{"compound": "clean Si(001)-2×1", "system": "reaction GeH3C4H9(g) → GeH2C4H9* + H* (dissociative adsorption) at neighbouring atoms of two dimers in one row (bare Si and bare Si), 2.36 nm² cell", "method": "r2SCAN+rVV10", "Ge-Si distance at the transition state (a bond that the reaction forms) [Å]": 3.13, "H-Si distance at the transition state (a bond that the reaction forms) [Å]": 1.67, "Ge-H distance at the transition state (a bond that the reaction breaks) [Å]": 1.78}